Relaxed structures from a DFT study of O on C's site at the Frank partial of interstitial type in C (Fd-3m)

They can include metastable forms and reference structures, such as a clean host or a free molecule. Learned potentials proposed many of the starting structures, and made any amorphous part.

The defect in the dipole's cell (C623O, charge -1, net moment 1 μB), relaxed in r2SCAN:
624
Lattice="13.1884 -13.3421 0.0001 13.2961 13.3421 0.0001 0 0 10.0687" pbc="T T T"
C 16.674 -8.158 0
C 16.703 -6.633 0.022
C 12.286 -6.461 0.006
C 18.184 -6.265 0.039
C 9.33 -6.071 0.004
C 13.763 -5.96 0.018
C 18.216 -4.712 0.047
C 9.314 -4.505 0.027
C 13.777 -4.418 0.042
C 19.706 -4.384 0.017
C 10.795 -3.916 0.044
C 15.311 3.933 0.044
C 12.334 4.426 0.047
C 16.79 4.526 0.028
C 12.345 5.967 0.021
C 16.775 6.089 0.004
C 7.926 6.242 0.042
C 13.821 6.472 0.007
C 9.406 6.622 0.025
C 9.434 8.15 0
C 15.273 -3.951 0.056
C 19.745 -2.838 0.058
C 15.303 -2.379 0.083
C 10.786 -2.346 0.075
C 7.782 -1.944 0.083
C 16.809 -1.911 0.104
C 12.295 -1.816 0.081
C 16.742 -0.264 0.136
C 12.303 -0.249 0.108
C 13.805 0.261 0.104
C 18.084 0.343 0.063
C 13.815 1.829 0.082
C 9.319 1.92 0.123
C 18.275 1.954 0.057
C 10.82 2.389 0.093
C 15.318 2.365 0.073
C 6.369 2.739 0.088
C 10.84 3.954 0.063
C 6.424 4.318 0.066
C 7.9 4.683 0.063
C 9.328 0.304 0.188
C 7.852 -0.166 0.293
C 5.33 -0.903 1.008
C 3.875 -0.723 1.075
C 22.221 -0.711 1.12
C 3.865 0.712 1.096
C 22.22 0.728 1.098
C 20.766 0.915 1.062
C 2.531 1.258 1.146
C 12.994 -12.577 1.164
C 15.847 -10.585 1.206
C 11.583 -10.53 1.197
C 13.005 -10.009 1.209
C 8.632 -8.697 1.227
C 13.013 -8.494 1.235
C 10.09 -8.067 1.236
C 14.474 -8.014 1.247
C 7.134 -6.303 1.245
C 7.116 -4.748 1.246
C 4.119 -3.134 1.192
C 21.953 -3.117 1.222
C 23.443 -2.756 1.207
C 5.549 -2.389 1.184
C 23.561 -1.254 1.158
C 24.908 1.276 1.161
C 20.541 2.402 1.201
C 4.155 3.113 1.223
C 21.979 3.147 1.203
C 18.971 6.319 1.245
C 11.631 8.017 1.248
C 16.013 8.081 1.233
C 13.09 8.501 1.234
C 17.471 8.711 1.221
C 13.096 10.016 1.207
C 14.517 10.538 1.193
C 14.487 12.073 1.155
C 13.104 12.584 1.164
C 17.394 -8.729 1.257
C 18.914 -6.859 1.302
C 10.073 -6.536 1.258
C 14.494 -6.493 1.271
C 15.976 -6.063 1.285
C 11.546 -5.962 1.271
C 20.419 -4.959 1.291
C 16.003 -4.518 1.306
C 11.542 -4.415 1.296
C 17.485 -4.102 1.317
C 8.568 -4.035 1.29
C 13.038 -3.892 1.307
C 17.591 -2.514 1.327
C 8.536 -2.418 1.33
C 19.1 -2.352 1.283
C 13.047 -2.336 1.333
C 10.038 -1.832 1.345
C 14.563 -1.836 1.344
C 16.069 1.854 1.345
C 13.07 2.349 1.337
C 17.561 2.443 1.336
C 13.076 3.904 1.311
C 8.62 4.088 1.333
C 17.536 4.053 1.292
C 14.567 4.431 1.297
C 10.108 4.508 1.316
C 18.989 4.764 1.251
C 5.698 4.931 1.303
C 14.562 5.977 1.271
C 10.13 6.058 1.289
C 11.614 6.495 1.274
C 16.032 6.552 1.257
C 7.202 6.839 1.302
C 8.716 8.72 1.256
C 14.561 -0.261 1.373
C 10.063 -0.235 1.409
C 11.56 0.275 1.377
C 16.06 0.262 1.395
C 11.563 1.848 1.353
C 7.085 2.092 1.419
C 8.583 2.497 1.372
C 7.121 0.433 1.664
O 19.13 -0.201 2.016
C 5.731 -0.068 2.157
C 20.425 0.143 2.282
C 4.635 1.046 2.344
C 13.67 -12.065 2.425
C 3.354 -2.728 2.437
C 3.248 -1.242 2.365
C 21.463 -1.042 2.381
C 1.858 -0.753 2.401
C 24.247 -0.75 2.416
C 1.852 0.756 2.408
C 24.246 0.761 2.409
C 22.86 1.252 2.383
C 22.748 2.74 2.448
C 12.43 12.072 2.426
C 13.71 -10.527 2.461
C 10.863 -10.032 2.462
C 15.154 -10.047 2.471
C 10.837 -8.528 2.489
C 15.193 -8.548 2.5
C 16.675 -8.155 2.518
C 12.287 -7.986 2.499
C 7.868 -6.738 2.504
C 16.705 -6.628 2.54
C 12.288 -6.459 2.524
C 9.331 -6.07 2.521
C 13.766 -5.957 2.535
C 9.315 -4.505 2.544
C 6.38 -4.317 2.493
C 6.322 -2.761 2.479
C 19.753 -2.782 2.533
C 21.244 -2.525 2.474
C 4.863 2.517 2.476
C 19.78 2.789 2.501
C 19.726 4.34 2.503
C 16.791 4.528 2.548
C 21.186 5.069 2.494
C 12.345 5.967 2.538
C 16.775 6.089 2.521
C 13.821 6.472 2.524
C 9.406 6.624 2.543
C 18.239 6.756 2.503
C 13.818 7.997 2.498
C 9.433 8.152 2.518
C 18.215 8.292 2.487
C 15.267 8.541 2.485
C 10.913 8.55 2.501
C 15.239 10.044 2.457
C 10.949 10.051 2.472
C 12.391 10.533 2.461
C 18.187 -6.257 2.559
C 18.218 -4.695 2.572
C 13.782 -4.413 2.559
C 19.7 -4.351 2.586
C 10.796 -3.915 2.56
C 15.283 -3.945 2.569
C 15.323 -2.37 2.592
C 10.787 -2.346 2.592
C 7.782 -1.944 2.6
C 16.855 -1.898 2.606
C 12.299 -1.815 2.597
C 12.308 -0.249 2.624
C 13.815 0.261 2.621
C 13.819 1.828 2.6
C 9.319 1.92 2.64
C 18.317 2.004 2.641
C 10.82 2.389 2.61
C 15.324 2.364 2.594
C 6.369 2.74 2.606
C 15.313 3.933 2.563
C 10.841 3.954 2.58
C 6.423 4.319 2.584
C 12.335 4.426 2.564
C 7.899 4.684 2.582
C 7.925 6.245 2.563
C 16.844 -0.265 2.68
C 9.328 0.304 2.705
C 7.852 -0.166 2.81
C 18.319 0.345 2.918
C 5.329 -0.903 3.526
C 3.875 -0.723 3.592
C 22.245 -0.706 3.637
C 3.865 0.712 3.613
C 22.253 0.735 3.625
C 20.813 0.937 3.578
C 12.996 -12.577 3.682
C 15.848 -10.585 3.723
C 11.585 -10.528 3.715
C 13.007 -10.007 3.726
C 8.637 -8.692 3.745
C 4.119 -3.134 3.709
C 21.949 -3.114 3.739
C 23.445 -2.755 3.726
C 5.549 -2.389 3.701
C 23.575 -1.255 3.677
C 2.531 1.258 3.664
C 24.912 1.277 3.68
C 20.566 2.419 3.723
C 4.155 3.113 3.74
C 21.988 3.153 3.723
C 16.013 8.082 3.75
C 17.471 8.711 3.738
C 13.096 10.016 3.724
C 14.518 10.538 3.71
C 14.488 12.073 3.673
C 13.106 12.584 3.681
C 17.395 -8.729 3.774
C 13.015 -8.492 3.752
C 10.092 -8.065 3.754
C 14.477 -8.011 3.764
C 18.914 -6.857 3.821
C 10.075 -6.534 3.775
C 14.497 -6.487 3.788
C 7.135 -6.301 3.763
C 15.983 -6.055 3.802
C 11.546 -5.961 3.788
C 20.416 -4.955 3.817
C 7.116 -4.747 3.764
C 16.011 -4.501 3.824
C 11.543 -4.414 3.812
C 17.501 -4.087 3.836
C 8.568 -4.034 3.807
C 13.039 -3.891 3.823
C 8.537 -2.418 3.847
C 13.049 -2.336 3.847
C 13.076 3.904 3.827
C 8.62 4.088 3.85
C 17.533 4.07 3.82
C 14.567 4.431 3.815
C 10.108 4.508 3.833
C 18.99 4.772 3.772
C 5.698 4.932 3.821
C 14.562 5.977 3.788
C 10.13 6.058 3.807
C 18.972 6.323 3.764
C 11.614 6.495 3.791
C 16.032 6.554 3.775
C 7.202 6.84 3.825
C 11.631 8.018 3.765
C 13.09 8.502 3.751
C 8.714 8.723 3.775
C 17.55 -2.479 3.866
C 19.035 -2.081 3.897
C 10.039 -1.832 3.861
C 14.568 -1.836 3.857
C 14.569 -0.263 3.883
C 10.063 -0.236 3.925
C 11.561 0.275 3.892
C 16.075 0.256 3.913
C 11.564 1.848 3.869
C 16.075 1.859 3.866
C 7.085 2.092 3.936
C 13.071 2.349 3.853
C 8.583 2.497 3.889
C 17.563 2.478 3.869
C 18.99 -0.348 4.246
C 7.12 0.433 4.181
C 5.731 -0.068 4.674
C 20.386 0.102 4.72
C 13.67 -12.065 4.944
C 3.248 -1.242 4.882
C 21.471 -1.037 4.883
C 1.858 -0.753 4.918
C 24.252 -0.75 4.936
C 1.852 0.756 4.926
C 24.251 0.762 4.932
C 4.635 1.046 4.861
C 22.866 1.253 4.906
C 12.433 12.072 4.946
C 13.711 -10.526 4.979
C 10.866 -10.031 4.981
C 15.154 -10.046 4.988
C 10.838 -8.527 5.006
C 15.193 -8.547 5.017
C 16.676 -8.153 5.034
C 12.288 -7.985 5.017
C 7.869 -6.737 5.022
C 12.287 -6.459 5.041
C 9.331 -6.07 5.038
C 6.38 -4.317 5.01
C 6.322 -2.76 4.996
C 3.354 -2.728 4.954
C 21.244 -2.514 4.992
C 4.863 2.517 4.993
C 22.753 2.742 4.968
C 19.786 2.786 5.015
C 19.727 4.34 5.02
C 21.188 5.069 5.011
C 16.773 6.094 5.041
C 13.82 6.473 5.041
C 18.238 6.759 5.022
C 13.818 7.998 5.015
C 9.432 8.153 5.035
C 18.215 8.293 5.005
C 15.267 8.542 5.002
C 10.914 8.551 5.019
C 15.239 10.044 4.974
C 10.95 10.051 4.99
C 12.392 10.533 4.978
C 16.706 -6.625 5.056
C 18.188 -6.254 5.076
C 13.765 -5.957 5.052
C 18.215 -4.687 5.088
C 9.315 -4.505 5.061
C 13.778 -4.416 5.076
C 19.69 -4.326 5.088
C 10.795 -3.915 5.077
C 15.275 -3.947 5.088
C 19.741 -2.734 5.097
C 15.3 -2.379 5.116
C 10.787 -2.346 5.108
C 7.782 -1.943 5.116
C 16.802 -1.912 5.143
C 12.298 -1.816 5.112
C 12.307 -0.249 5.138
C 13.814 0.26 5.136
C 13.818 1.828 5.116
C 18.321 1.989 5.139
C 10.819 2.389 5.127
C 15.322 2.363 5.111
C 6.369 2.739 5.123
C 15.312 3.935 5.081
C 10.84 3.954 5.096
C 6.423 4.318 5.101
C 12.334 4.426 5.08
C 16.789 4.536 5.068
C 7.899 4.683 5.099
C 12.345 5.967 5.055
C 7.925 6.244 5.08
C 9.405 6.624 5.06
C 16.786 -0.288 5.223
C 9.328 0.304 5.221
C 9.318 1.919 5.157
C 7.852 -0.167 5.326
C 18.253 0.193 5.374
C 5.329 -0.902 6.043
C 3.875 -0.723 6.109
C 3.865 0.712 6.131
C 22.23 0.732 6.133
C 20.777 0.916 6.073
C 12.995 -12.577 6.202
C 15.848 -10.585 6.24
C 11.585 -10.529 6.234
C 13.007 -10.007 6.244
C 4.119 -3.134 6.227
C 23.444 -2.754 6.243
C 5.549 -2.389 6.218
C 23.57 -1.254 6.192
C 22.236 -0.706 6.151
C 2.531 1.259 6.181
C 24.911 1.276 6.201
C 20.557 2.406 6.236
C 21.986 3.148 6.239
C 13.096 10.016 6.242
C 14.518 10.538 6.227
C 14.488 12.073 6.191
C 13.106 12.584 6.2
C 8.635 -8.696 6.262
C 17.395 -8.728 6.291
C 13.015 -8.493 6.27
C 10.092 -8.067 6.271
C 14.476 -8.012 6.281
C 18.914 -6.856 6.336
C 10.074 -6.535 6.293
C 14.495 -6.489 6.305
C 7.135 -6.301 6.28
C 15.98 -6.057 6.319
C 11.545 -5.963 6.305
C 20.411 -4.94 6.329
C 7.116 -4.747 6.281
C 16.005 -4.506 6.342
C 11.541 -4.416 6.33
C 8.568 -4.035 6.324
C 13.034 -3.894 6.341
C 21.948 -3.112 6.258
C 4.155 3.113 6.257
C 13.074 3.905 6.344
C 17.534 4.064 6.33
C 14.565 4.433 6.331
C 10.108 4.507 6.349
C 18.99 4.769 6.288
C 5.698 4.932 6.337
C 14.56 5.979 6.305
C 10.131 6.057 6.323
C 18.972 6.322 6.281
C 11.614 6.495 6.308
C 16.031 6.557 6.292
C 7.199 6.845 6.334
C 11.631 8.017 6.282
C 16.013 8.084 6.267
C 13.091 8.502 6.268
C 8.713 8.726 6.29
C 17.471 8.712 6.255
C 17.494 -4.092 6.356
C 17.529 -2.495 6.392
C 8.536 -2.418 6.364
C 13.042 -2.339 6.366
C 19.024 -2.096 6.44
C 10.038 -1.832 6.378
C 14.55 -1.84 6.378
C 14.548 -0.265 6.404
C 10.062 -0.236 6.44
C 16.041 0.246 6.437
C 11.557 0.275 6.407
C 11.561 1.848 6.385
C 16.067 1.851 6.38
C 13.067 2.349 6.369
C 8.583 2.495 6.405
C 17.566 2.453 6.374
C 8.62 4.085 6.366
C 7.085 2.091 6.453
C 18.98 -0.422 6.711
C 7.121 0.433 6.698
C 5.731 -0.068 7.191
C 20.366 0.075 7.22
C 3.248 -1.242 7.4
C 21.462 -1.044 7.397
C 1.858 -0.753 7.436
C 1.852 0.755 7.444
C 24.239 0.76 7.448
C 4.635 1.046 7.378
C 22.847 1.248 7.422
C 13.67 -12.065 7.461
C 13.71 -10.527 7.496
C 10.862 -10.034 7.499
C 15.154 -10.047 7.505
C 10.836 -8.529 7.524
C 15.192 -8.548 7.534
C 12.286 -7.987 7.534
C 7.868 -6.739 7.539
C 6.38 -4.317 7.527
C 6.322 -2.76 7.513
C 3.354 -2.728 7.472
C 21.241 -2.521 7.512
C 24.244 -0.75 7.453
C 4.862 2.517 7.51
C 22.746 2.737 7.485
C 19.78 2.776 7.526
C 19.726 4.335 7.535
C 21.186 5.066 7.528
C 18.238 6.758 7.538
C 13.818 7.997 7.533
C 18.215 8.293 7.522
C 10.914 8.55 7.534
C 15.267 8.542 7.52
C 15.239 10.044 7.492
C 10.95 10.051 7.506
C 12.392 10.533 7.495
C 12.429 12.072 7.463
C 16.675 -8.155 7.551
C 16.704 -6.628 7.573
C 12.286 -6.461 7.558
C 18.187 -6.259 7.592
C 9.33 -6.071 7.556
C 13.763 -5.96 7.57
C 18.213 -4.695 7.605
C 9.314 -4.505 7.579
C 13.775 -4.419 7.594
C 19.69 -4.337 7.603
C 15.27 -3.951 7.607
C 10.794 -3.916 7.595
C 19.736 -2.751 7.629
C 15.291 -2.385 7.636
C 10.785 -2.347 7.626
C 7.782 -1.943 7.634
C 12.292 -1.817 7.631
C 13.809 1.828 7.63
C 18.317 1.975 7.636
C 10.819 2.389 7.644
C 15.313 2.365 7.623
C 6.369 2.739 7.639
C 15.308 3.935 7.593
C 10.84 3.953 7.614
C 6.424 4.317 7.617
C 12.334 4.426 7.598
C 16.787 4.534 7.579
C 7.9 4.681 7.612
C 12.345 5.967 7.572
C 16.773 6.093 7.554
C 7.926 6.239 7.592
C 13.82 6.473 7.558
C 9.406 6.622 7.575
C 9.433 8.151 7.551
C 16.791 -1.922 7.662
C 16.767 -0.297 7.73
C 12.297 -0.249 7.654
C 9.328 0.304 7.739
C 13.792 0.258 7.651
C 9.319 1.919 7.674
C 7.852 -0.166 7.844
C 18.243 0.168 7.838
C 5.33 -0.903 8.56
C 3.875 -0.723 8.626
C 3.866 0.712 8.648
C 20.754 0.901 8.604
C 12.992 -12.577 8.717
C 4.119 -3.134 8.744
C 5.549 -2.389 8.735
C 23.561 -1.256 8.709
C 22.221 -0.713 8.672
C 22.212 0.724 8.653
C 2.531 1.258 8.698
C 24.906 1.275 8.716
C 14.517 10.538 8.744
C 14.486 12.073 8.708
C 13.104 12.584 8.717
C 15.847 -10.586 8.757
C 11.583 -10.53 8.75
C 13.005 -10.009 8.761
C 8.632 -8.699 8.779
C 17.394 -8.731 8.808
C 13.013 -8.494 8.787
C 10.09 -8.068 8.788
C 14.475 -8.013 8.798
C 10.073 -6.537 8.81
C 14.494 -6.491 8.823
C 7.134 -6.302 8.797
C 15.978 -6.061 8.837
C 11.544 -5.964 8.822
C 20.418 -4.974 8.836
C 7.116 -4.748 8.798
C 11.54 -4.417 8.847
C 8.568 -4.035 8.841
C 21.951 -3.12 8.776
C 23.443 -2.758 8.758
C 20.547 2.395 8.752
C 4.155 3.112 8.774
C 21.98 3.144 8.755
C 17.529 4.063 8.836
C 14.565 4.432 8.848
C 18.987 4.766 8.801
C 14.561 5.977 8.822
C 10.131 6.057 8.84
C 18.971 6.32 8.797
C 11.614 6.495 8.825
C 16.032 6.554 8.809
C 7.203 6.83 8.842
C 11.631 8.017 8.799
C 16.013 8.082 8.785
C 13.09 8.501 8.786
C 8.715 8.717 8.804
C 17.471 8.711 8.772
C 13.096 10.016 8.759
C 18.914 -6.864 8.851
C 16.003 -4.51 8.859
C 17.491 -4.101 8.872
C 13.033 -3.895 8.859
C 17.531 -2.503 8.908
C 8.536 -2.418 8.882
C 13.04 -2.34 8.884
C 10.037 -1.832 8.896
C 14.546 -1.842 8.896
C 14.529 -0.265 8.91
C 15.997 0.246 8.931
C 11.557 0.275 8.927
C 11.561 1.848 8.904
C 16.05 1.855 8.883
C 13.067 2.349 8.887
C 8.583 2.496 8.923
C 17.549 2.465 8.869
C 13.075 3.905 8.861
C 8.62 4.087 8.883
C 10.108 4.507 8.866
C 5.697 4.929 8.853
C 19.027 -2.128 8.961
C 10.062 -0.235 8.96
C 7.085 2.092 8.97
C 7.121 0.433 9.216
C 18.965 -0.425 9.267
C 5.732 -0.068 9.709
C 20.339 0.056 9.776
C 3.248 -1.242 9.917
C 21.442 -1.056 9.924
C 4.635 1.046 9.895
C 22.845 1.247 9.935
C 13.669 -12.066 9.977
C 13.71 -10.528 10.013
C 10.861 -10.035 10.015
C 15.153 -10.048 10.022
C 10.835 -8.53 10.04
C 6.38 -4.318 10.044
C 6.322 -2.761 10.031
C 3.354 -2.729 9.989
C 21.241 -2.539 10.023
C 1.857 -0.753 9.952
C 24.241 -0.751 9.969
C 1.852 0.755 9.96
C 24.237 0.759 9.962
C 4.863 2.517 10.027
C 22.744 2.737 10
C 19.773 2.769 10.037
C 19.72 4.329 10.049
C 21.184 5.064 10.044
C 18.215 8.291 10.039
C 15.267 8.541 10.037
C 15.239 10.044 10.008
C 10.95 10.05 10.023
C 12.391 10.533 10.012
C 12.427 12.071 9.979
C 15.191 -8.55 10.051
C 12.285 -7.987 10.051
C 7.867 -6.74 10.055
C 18.238 6.756 10.055
C 13.818 7.997 10.05
C 10.914 8.55 10.052
